crystal & space group & system & theory & result \\
\hline
Cs2TeS3 & P21/c & temperature: 300 & self-consistent phonons (a learned potential corrected by r2SCAN+rVV10, on DFT's structure as the potential relaxed it when warm) & anharmonicity score at 300 K for classical nuclei from SCPH with an r²SCAN-corrected ML potential 0.34 \\
CuAu-ordered Ga2SbAs & P-4m2 & - & r²SCAN & ion-clamped dielectric constant (r²SCAN) 14.96 \\